First-principles data

formula  system  functional  remark  energy of the +2/0 charge transition level above the valence-band maximum of silicon [eV]
near-interfacial oxygen vacancy in the SiO<sub>2</sub>/Si(110) system  2.4 Å from interface 1 in a-SiO<sub>2</sub>, coordinated by 2 Si  HISS  one site in one model; one charge is only metastable; not converged with the cell's size; the same calculation in HSE06 missed its lab check  -0.75